Computed values

r2SCAN+rVV10 run on ScIBr3 (P-1) finished: mean Bader basin volume (Sc) = 10.2 Å³, mean Bader basin volume (I) = 50.5 Å³, mean Bader basin volume (Br) = 37.0 Å³
r2SCAN+rVV10 run on 2H-WS2 (P63/mmc) finished: mean Bader basin volume (W) = 12.7 Å³, mean Bader basin volume (S) = 21.2 Å³
r2SCAN meta-GGA run on Cu3Au3Zn2 (Immm) finished: mean Bader basin volume (Cu) = 11.6 Å³, mean Bader basin volume (Au) = 18.8 Å³, mean Bader basin volume (Zn) = 11.8 Å³
r2SCAN+U+rVV10 run on NaTlFe2I8 (sodium thallium iron iodide) (C2/m) finished: mean Bader basin volume (Na) = 10.0 Å³, mean Bader basin volume (Tl) = 34.4 Å³, mean Bader basin volume (Fe) = 14.3 Å³, mean Bader basin volume (I) = 51.5 Å³
r2SCAN meta-GGA run on Zr6PtBi intermetallic (Pm-3) finished: mean Bader basin volume (Zr) = 18.4 Å³, mean Bader basin volume (Pt) = 30.9 Å³, mean Bader basin volume (Bi) = 30.4 Å³
r2SCAN meta-GGA run on Zr2TaAl intermetallic (P4/mmm) finished: mean Bader basin volume (Zr) = 16.9 Å³, mean Bader basin volume (Ta) = 24.3 Å³, mean Bader basin volume (Al) = 21.7 Å³
r2SCAN meta-GGA run on Pa2TeO8 (C2/m) finished: mean Bader basin volume (Pa) = 15.0 Å³, mean Bader basin volume (Te) = 8.3 Å³, mean Bader basin volume (O) = 13.0 Å³
r2SCAN meta-GGA run on K4Al2Nb11O20F (I4/mmm) finished: mean Bader basin volume (K) = 17.9 Å³, mean Bader basin volume (Al) = 3.6 Å³, mean Bader basin volume (Nb) = 11.8 Å³, mean Bader basin volume (O) = 13.4 Å³, mean Bader basin volume (F) = 13.3 Å³
r2SCAN+rVV10 run on CsTl2ZnCl5 (cesium thallium zinc chloride) (I4/mcm) finished: mean Bader basin volume (Cs) = 35.2 Å³, mean Bader basin volume (Tl) = 29.8 Å³, mean Bader basin volume (Zn) = 12.3 Å³, mean Bader basin volume (Cl) = 30.6 Å³
r2SCAN meta-GGA run on NiInGa4 (P21/m) finished: mean Bader basin volume (Ni) = 14.2 Å³, mean Bader basin volume (In) = 20.3 Å³, mean Bader basin volume (Ga) = 16.9 Å³
r2SCAN meta-GGA run on Zr2OsSi2 (zirconium osmium silicide) (P4/mbm) finished: mean Bader basin volume (Zr) = 13.9 Å³, mean Bader basin volume (Os) = 23.3 Å³, mean Bader basin volume (Si) = 16.1 Å³
r2SCAN meta-GGA run on Ni2RhS4 (nickel rhodium sulfide) (Imma) finished: mean Bader basin volume (Ni) = 11.0 Å³, mean Bader basin volume (Rh) = 13.3 Å³, mean Bader basin volume (S) = 18.3 Å³
r2SCAN meta-GGA run on Ta6Fe5Ni intermetallic (Immm) finished: mean Bader basin volume (Ta) = 14.7 Å³, mean Bader basin volume (Fe) = 14.0 Å³, mean Bader basin volume (Ni) = 14.1 Å³
r2SCAN meta-GGA run on Sc4ZnGeC2 (P-6m2) finished: mean Bader basin volume (Sc) = 10.8 Å³, mean Bader basin volume (Zn) = 28.1 Å³, mean Bader basin volume (Ge) = 28.1 Å³, mean Bader basin volume (C) = 17.7 Å³
r2SCAN+rVV10 run on La4C2Br5 (Immm) finished: mean Bader basin volume (La) = 23.1 Å³, mean Bader basin volume (C) = 15.6 Å³, mean Bader basin volume (Br) = 35.1 Å³
r2SCAN meta-GGA run on Zn2Te3O7(TeO3) (Pnma) finished: mean Bader basin volume (Zn) = 8.9 Å³, mean Bader basin volume (Te) = 18.4 Å³, mean Bader basin volume (O) = 14.4 Å³